Simulation summary

With OFR2, we obtain for the W-Ir-Ti-Al compound WIrTiAl in F-43m, No. 216 an average volume per atom of 14.9 Å³/atom.

Calculations on Ba2Y2O5 in C2/m with PET-OMAD-S (machine-learned potential) yield an average volume per atom of 17.0 Å³/atom.